* PtTiCuAl3 [Pmm2]: DFT-HSE06 atomic volume 17 A^3/atom
* Hf2ZrTiN4 [P3m1]: DFT-PBEsol atomic volume 11 A^3/atom
* Hf2RuZn [P4/mmm]: vdW-DF3-opt1 atomic volume 17 A^3/atom
* AlGa [P-6m2]: DFT-r2SCAN atomic volume 17 A^3/atom
* Al4AsSb3 [Amm2], at 2 GPa: PET-OMat-S (machine-learned potential) atomic volume 27 A^3/atom
* Cd3PClI2 [Pm]: MACE-MPA-0 (machine-learned potential) atomic volume 35 A^3/atom
* HfPtGa2 [Cmcm]: DFT-r2SCAN atomic volume 17 A^3/atom
* MoW5Ru2C2N2 [C2]: SOGGA atomic volume 12 A^3/atom
* Ti3Co2Ag3 [P-62m]: r2SCAN+rVV10 atomic volume 15 A^3/atom
* RbCd4P2As [R-3m], +1.5% (0001) biaxial strain: DFT-r2SCAN atomic volume 27 A^3/atom
* YHI2 [P6_3/mmc]: optB88-vdW atomic volume 27 A^3/atom
* ScSi [Pnma]: DFT-PBEsol atomic volume 18 A^3/atom